Calculated properties

GGA-PBE gives the (10-10) surface plane of Cs3RbBr2I2 (#166) (slab thickness = 6.0 Å) (remark: doubtful: it includes the strain energy of another functional's geometry) a surface energy of 0.17 J/m^2. r²SCAN+D3(BJ) predicts that Sn2S3Se (P21/m) has a ΔHf of -0.54 eV per atom.